As measured, O2Zr (phase not stated) has a formation enthalpy of -258.2 kcal/mol (298 K). rutile-type O2Zr was studied in LDA (remark: doubtful: it includes the strain energy of another functional's geometry), where its ΔHf equals -3.79 eV per atom.